According to PBEsol+D3, Au2Al2SeTe3 [C2] (remark: doubtful: it includes the strain energy of another functional's geometry) has a ΔE_f of -0.2 eV atom⁻¹.

At the SevenNet-0 (machine-learned potential) level, Pt2Fe5Pd [Imm2] shows a ΔE_f of -0.1 eV atom⁻¹.

According to MS1, PdOF3 [C2/m] (remark: doubtful: it includes the strain energy of another functional's geometry) has a ΔE_f of -0.8 eV atom⁻¹.

At the PET-OMat-S (machine-learned potential) level, CrMoB4 [P6/mmm] shows a ΔE_f of -0.3 eV atom⁻¹.

At the PET-OMAD-S (machine-learned potential) level, AlInS2 [R3m] shows a ΔE_f of -0.8 eV atom⁻¹.

At the WC level, L10 VRh shows a ΔE_f of -0.4 eV atom⁻¹.

At the PET-OMat-S (machine-learned potential) level, Cu3NiAl6 [Amm2] shows a ΔE_f of -0.2 eV atom⁻¹.

At the RPA@r2SCAN level, Ta2NbB6 [R-3m] shows a ΔE_f of -0.7 eV atom⁻¹.

At the MACE-MPA-0 (machine-learned potential) level, Ag4Pt [R-3m] shows a ΔE_f of 0.0 eV atom⁻¹.

According to PBEsol, PdPt3Si4 [Cc] has a ΔE_f of -0.7 eV atom⁻¹.

At the SOGGA level, Ti6AlSnC2 [Fm-3m] shows a ΔE_f of -0.7 eV atom⁻¹.

At the r2SCAN+D4 level, C8H6N2O2Te4 [P-1] shows a ΔE_f of 0.0 eV atom⁻¹.

At the SCAN level, PbCd2ZnSe4 [P1] (remark: doubtful: it includes the strain energy of another functional's geometry) shows a ΔE_f of -0.6 eV atom⁻¹.

At the MS0 level, B4AlP3As2 [Imm2] shows a ΔE_f of -0.3 eV atom⁻¹.

At the SCAN+rVV10 level, InGa6Sb7 [R3] (remark: doubtful: it includes the strain energy of another functional's geometry) shows a ΔE_f of -0.1 eV atom⁻¹.

At the rev-vdW-DF2 level, WSn2S4Se2 [P3m1] shows a ΔE_f of -0.3 eV atom⁻¹.

At the PBEsol level, VGe2 [Fddd] shows a ΔE_f of -0.2 eV atom⁻¹.

According to HSE06, barium digermanide [P6/mmm] (remark: doubtful: it includes the strain energy of another functional's geometry) has a ΔE_f of -0.5 eV atom⁻¹.

According to r2SCAN, Ag2CuPS4 [Aem2] has a ΔE_f of -0.3 eV atom⁻¹.

According to PET-OMat-S (machine-learned potential), Sr2YScPd4Zn4 [C2/m] has a ΔE_f of -0.6 eV atom⁻¹.

According to TPSS, CsSnSb [P63mc] has a ΔE_f of -0.4 eV atom⁻¹.

At the LAK level, Zr4N3 [R3m] (remark: doubtful: it includes the strain energy of another functional's geometry) shows a ΔE_f of -1.6 eV atom⁻¹.

At the PET-MAD-S 1.6+D3(BJ) (machine-learned potential) level, CaMgSi2P4 [I-4] shows a ΔE_f of -0.6 eV atom⁻¹.

According to HSE06, Cs3SeO4F [I4/mcm] has a ΔE_f of -1.8 eV atom⁻¹.